zinc-blende Si0.5Ge0.5, P_{Si}–P_{Ge} complex, an ordered alloy, charge +1, C3v symmetry, local vibrational mode: the only one, 2-fold degenerate | RPBE at r2SCAN's lattice | harmonic vibrational frequency (64-site supercell, single k-point) 436 1/cm